Computed values

According to HSE06+D3, triclinic SiGe3S4Se4 in P1, no. 1 has an energy of mixing from SiSSe and GeSSe in the P21/c structure of 0.201 meV/atom.